Calculated properties

Calculations on GaAlNAs (Pmm2) with PET-OMat-S (machine-learned potential) yield a volume per atom of 16.6 A^3/atom.
With r²SCAN, we obtain for AlIn6As7 (Cm) (ε_[100] = +1.6%, uniaxial) a volume per atom of 27.7 A^3/atom.